Computed values

Formula & Space group & Theory & Remark & Result \\
\hline
Sr2Pb4Te3Se3 & C2/m & mBEEF & doubtful: it includes the strain energy of another functional's geometry & formation energy referenced to the Immm phases of SrPb$_2$Te$_3$ and SrPb$_2$Se$_3$ 16.25 meV/atom \\
La$_2$Cu$_4$GeSb$_3$ & P-4m2 & LDA & - & electronic DOS in a window of about ±0.4 eV centered on the Fermi energy 0.219 states/eV per atom \\